Calculated properties

bare (110) face of tungsten, Mo(CO)6 adsorbed on a full inhibitor layer of isopropanol (bound by iPrOH → C3H7O* + ½ H2; 4.0 per nm²), surface cell area 1.48 nm²
functional: r2SCAN+rVV10
remark: not checked against measurements; it binds more strongly between the inhibitors
molecular adsorption energy (negative if bound): -0.46 eV

amorphous SiO2 with 4.1 OH/nm², MoOCl4 adsorbed on a full inhibitor layer of butylphosphonic acid (bound by BuPO3H2 + OH* → PC4H10O3* + H2O; 3.4 per nm²), surface cell area 1.45 nm²
functional: rev-vdW-DF2//r2SCAN+rVV10
remark: not checked against measurements; one patch of a glass that a learned potential made; the slab has a lower form
molecular adsorption energy (negative if bound): -0.68 eV

amorphous Al2O3 with 7.2 OH/nm², HfCl4 adsorbed on a full inhibitor layer of butylphosphonic acid (bound by BuPO3H2 + OH* → PC4H10O3* + H2O; 5.4 per nm²), less one molecule per cell,, surface cell area 1.11 nm²
functional: optB88-vdW//r2SCAN+rVV10
remark: not checked against measurements; it binds more strongly between the inhibitors; one patch of a glass that a learned potential made; the reference layer relaxed to a lower form; the slab has a lower form
molecular adsorption energy (negative if bound): -0.93 eV

amorphous Si3N4 with surface densities of 4.3 NH2 and 4.3 NH per nm², tricarbonyl(2,3-dimethylbutadiene)ruthenium adsorbed on a full inhibitor layer of acetic acid (bound by AcOH + NH2* → C2H3O2* + NH3; 4.3 per nm²), less one molecule per cell,, surface cell area 1.16 nm²
functional: rev-vdW-DF2//r2SCAN+rVV10
remark: not checked against measurements; one patch of a glass that a learned potential made; the slab has a lower form
molecular adsorption energy (negative if bound): -0.68 eV

amorphous HfO2 with 6.7 OH per nm², tetrakis(dimethylamido)hafnium adsorbed on a full inhibitor layer of trimethoxy(phenyl)silane (bound by SiPh(OMe)3 + H* → SiC8H11O2* + CH4O; 2.5 per nm²), less one molecule per cell,, 1.19 nm² cell
functional: r2SCAN+rVV10
remark: not checked against measurements; one patch of a glass that a learned potential made; the reference layer relaxed to a lower form
molecular adsorption energy (negative if bound): -0.97 eV

bare (0001) face of ruthenium, dicarbonyl(cyclopentadienyl)cobalt adsorbed on a full inhibitor layer of aniline (bound by aniline → C6H6N* + ½ H2; 1.9 per nm²), less one molecule per cell,, surface cell area 1.57 nm²
functional: optB88-vdW//r2SCAN+rVV10
remark: not checked against measurements
molecular adsorption energy (negative if bound): -3.30 eV

bare (110) face of molybdenum, Mo(CO)6 adsorbed on a full inhibitor layer of CF3COOH (bound by CF3COOH → C2OF3* + O* + ½ H2; 3.9 per nm²), surface cell area 1.54 nm²
functional: r2SCAN+rVV10
remark: not checked against measurements
molecular adsorption energy (negative if bound): -0.65 eV

hydroxylated m-ZrO2(-111) slab carrying 4.5 bridging OH per nm², tetrakis(dimethylamido)hafnium adsorbed on a full inhibitor layer of bis(dimethylamino)dimethylsilane (bound by SiMe2(NMe2)2 + H* → SiC4H12N* + C2H7N; 2.3 per nm²), less one molecule per cell,, surface cell area 1.33 nm²
functional: r2SCAN+rVV10
remark: not checked against measurements
molecular adsorption energy (negative if bound): -1.99 eV